Computed values

PBEsol + harmonic transition-state theory on rescaled r2SCAN geometries and vibrations gives interstitial Br (Br_i) diffusion in nickel monoaluminide [Pm-3m] (remark: not checked against measurements; the small cell strains the interstitial, raising its energy; the small cell strains the saddle, raising its energy; most of the impurity would be trapped at vacancies, so a measured diffusivity would be lower) a log10 of the diffusivity in m²/s (100 °C) of -12.3, a log10 of the diffusivity in m²/s (400 °C) of -10.0, a log10 of the diffusivity in m²/s (800 °C) of -8.9, an activation energy of diffusion (Arrhenius slope at 400 °C) of 0.38 eV and a log10 of the diffusion prefactor D0 in m²/s (400 °C) of -7.2. DFT-LDA predicts that monoclinic HfO2, space group P21/c, doped with beryllium (3.12% of cation sites) and containing 1.56% compensating oxygen vacancies (stress-free, one quasi-random Hf31BeO63 cell) (remark: not checked against measurements) has an energy relative to the polar Pca21 phase of -56.3 meV per formula unit. ωB97M-V/C-PCM//B3LYP-D4 predicts that H3PO4-assisted hydrolysis of the Si–N bond in the silicon nitride cluster model SiF3-NHSiH3 in aqueous solution (3 further explicit waters, etchant at 1 mol/L, associative path) (remark: this method missed its lab check) has a Gibbs energy of the reactant complex relative to the separated reactants (25 °C) of 23.8 kJ/mol, a Gibbs energy of the first intermediate relative to the separated reactants (adduct, 25 °C) of 18.7 kJ/mol, a Gibbs energy of the second transition state relative to the separated reactants (2 H transfers, 25 °C) of 53.2 kJ/mol, a Gibbs energy of the second intermediate relative to the separated reactants (adduct, 25 °C) of -12.3 kJ/mol, a Gibbs energy of the third transition state relative to the separated reactants (Si-O forms, 25 °C) of 3.5 kJ/mol and a Gibbs energy of the third intermediate relative to the separated reactants (adduct, 25 °C) of -22.9 kJ/mol. r2SCAN-D4//ωB97X-D3(BJ) predicts that the gas-phase dissociative ionization e⁻ + CF2=CFCH=CH2 → CF2CFCHCH + H⁺ + 2 e⁻ (parent molecule: 1,1,2-trifluoro-1,3-butadiene) has a thermochemical threshold energy at 0 K of 18.21 eV. ωB97M-V//ωB97X-D3(BJ) gives the gas-phase reaction Co(SiH3)(CO)⁻ → Co(SiH3)⁻ + CO (remark: not checked against measurements; unsure, as CCSD(T) disagrees; spin-contaminated; a ground state's spin is unsure) a dissociation energy at 0 K of 1.76 eV. RPBE//rev-vdW-DF2 gives Co(PF3)2 adsorbed on Co/Si-terminated CoSi2(110) (remark: the same calculation in rev-vdW-DF2 missed its lab check) a formation energy (against Co(s), HF(g), PH3(g) and H2(g)) of -3.32 eV. r2SCAN+rVV10 gives the band of the antisymmetric Hf-Cl stretch of Cl bonded to Hf (2 modes per cell) at the reacting site after the step C-H* + HfCl4 → C-HfCl3* + HCl on H/diamond(111) (one H on each outermost C) (0.9 nm² cell) (remark: not checked against measurements; the product may have lower forms) an infrared intensity (per cell, field normal to the surface) of 0.0 km/mol. HSE06 on r2SCAN geometries gives an O atom (neighbours Ga at 1.86 Å (which has 5 O), Ga at 1.88 Å (3 O), In at 2.08 Å (5 O); 3.38 Å from the defect) at an O vacancy holding one H (charge 0; as H on metal; the missing O was bonded to 1 In, 1 Ga and 1 Zn; nearest metals Ga at 1.7 Å, In at 1.8 Å, Zn at 2.1 Å, Ga at 3.5 Å and Zn at 3.6 Å) in amorphous oxide with a metal composition of In:Ga:Zn = 1:4:1 (remark: not checked against measurements; a learned potential made the glass; it may ionize in a larger cell; this form is never the stable one in HSE06) an isotropic ¹⁷O hyperfine coupling of -42.2 MHz, a principal ¹⁷O hyperfine value (smallest in size) of -34.3 MHz, a principal ¹⁷O hyperfine value (middle in size) of -34.6 MHz and a principal ¹⁷O hyperfine value (largest in size) of -57.7 MHz.